First-principles data

* tetragonal Te3Ti (P4/mmm, no. 123), biaxially strained by -1% in the (110) plane: vdW-DF2 density of states within about 0.2 eV of the Fermi energy 0.736 states/eV per atom, average vF 5.377 10⁵ m/s, spin polarisation of the electronic states near the Fermi level 59.51 %, highest spin moment of any atom 1.971 Bohr magnetons
* orthorhombic Co3Ir (Imm2, no. 44): r2SCAN meta-GGA density of states within about 0.2 eV of the Fermi energy 0.820 states/eV per atom, average vF 3.329 10⁵ m/s, spin polarisation of the electronic states near the Fermi level -41.37 %, highest spin moment of any atom 1.857 Bohr magnetons
* monoclinic PtS6V2 (C2/m, no. 12): SOGGA11 density of states within about 0.2 eV of the Fermi energy 0.189 states/eV per atom
* tetragonal CrTa2 (I4/mmm, no. 139), uniaxial strain ε = +1% along [110]: v2-sregTM density of states within about 0.2 eV of the Fermi energy 1.144 states/eV per atom, average vF 3.728 10⁵ m/s